Q: What does DFT-r2SCAN give for Cd3HgSe2STe (Cm)?
A: The maximum distance from Se to its first-shell neighbors is 2.693 Å.

Q: What does DFT-PBEsol give for tetragonal Bi2Co2TiV (P-4m2, No. 115)?
A: The speed of sound (shear waves, polycrystal) is 2.144 km/s and the θ_D^el is 277.1 K.

Task: estimate the DFT-PBEsol result for cubic BiNbRu (F-43m, No. 216).
Answer: static ε_r 41.3

Q: What does DFT-PBEsol give for monoclinic Cu2Rh (C2/m, No. 12)?
A: The bulk elastic modulus is 203 GPa.